formula  symmetry  system  functional  result  experimental value
Zn3WO6  R-3  -  HSE06 hybrid DFT  computed minimum direct band gap 4.10 eV; bandgap calculated with spin–orbit coupling (SOC) 3.92 eV; density 7.10 g/cm³; decomposition energy (negative if stable) 99 meV per atom  -
K2PdPt2Se4  Fmmm  -  HSE06 hybrid DFT  computed E_g 1.23 eV  -
SrI2  Pnma  -  r2SCAN+rVV10  density 4.12 g/cm³  SrI2 (Pbca): density = 4.5 g/cm³ (single crystal, approximate)
Ti2TaRu3  P-3m1  -  DFT (PBEsol)  total magnetic moment per atom 0.00 Bohr magnetons per atom  -
Hf3Au2BeAl3  P-62m  -  r2SCAN meta-GGA  volume per atom 17.2 Å³/atom  -
TlCuZrSe3  Cmcm  -  r2SCAN meta-GGA  conduction-band effective mass 0.68 m0  -
BeBrCl  Pmm2  -  r2SCAN+rVV10  min. optical phonon freq. 131 cm^-1; top of the phonon spectrum at Γ with the LO–TO correction applied 659 cm^-1; summed width of the hyperbolic frequency windows 189 cm^-1; frequency of the softest polar mode 396 cm^-1  -
Li4BeN2  Immm  -  optB86b-vdW  volume per atom 11.6 Å³/atom  -
MgZrSi  Pnma  wavelength: 633, thickness: 10  PBEsol, from the optical spectrum  plasma frequency of the conduction electrons 2.42 eV  -
CaGaGe  P63/mmc  -  phonons alone in r2SCAN, at 300 K  electron mean free path λ at 300 K (r2SCAN) 6.5 nm  -
antifluorite Na2O  -  -  evGW0  computed E_g 4.43 eV  -
YGaC  Cmcm  -  r2SCAN meta-GGA  density 5.90 g/cm³; decomposition energy (negative if stable) 147 meV per atom; cohesive energy 5.30 eV atom⁻¹; density of states at the Fermi level 0.14 per eV per atom  -